According to hybrid DFT (HSE06), Fe substituting for Co in SrCo2Al9 (P6/mmm) (1 in 4) has a density of states within about 0.4 eV of the Fermi level of 0.198 states/eV per atom. At the AM05 level, substitutional Hf on the Nb site in Al2 Nb1 Ti1 (P4/mmm) (1-in-8 replacement) shows a density of states within about 0.4 eV of the Fermi level of 0.652 states/eV per atom. According to hybrid DFT (HSE06), neutral antisite Ta on the Hf sublattice (site 2 of 2) in C6 Hf3 Nb1 Ta2 (P-3m1) (36 atoms per supercell) has a density of states within about 0.4 eV of the Fermi level of 0.228 states/eV per atom. According to DFT (r2SCAN), substitutional B on the S site in Nb1 S1 (P3m1) (1-in-18 replacement) has a density of states within about 0.4 eV of the Fermi level of 0.543 states/eV per atom. At the r2SCAN+D3(BJ) level, B1 Rh2 (Pnma) shows a density of states within about 0.4 eV of the Fermi level of 0.720 states/eV per atom. At the MS-B86bl level, Ag8 Sn1 (I4/mmm) (remark: doubtful) shows a density of states within about 0.4 eV of the Fermi level of 0.263 states/eV per atom. At the WC level, Hf1 Mo3 N6 Nb2 (P312) shows a density of states within about 0.4 eV of the Fermi level of 0.381 states/eV per atom. At the HISS level, Ru2 Ta1 Ti1 (Cmmm) shows a density of states within about 0.4 eV of the Fermi level of 0.458 states/eV per atom.